DFT results

Q: What does DFT-r2SCAN give for TiMo3 (space group Immm)?
A: The bulk modulus B is 226 GPa.

Task: estimate the DFT-PBEsol result for Ni2ThSi2 (space group No. 139).
Answer: G-modulus 80 GPa and E 207 GPa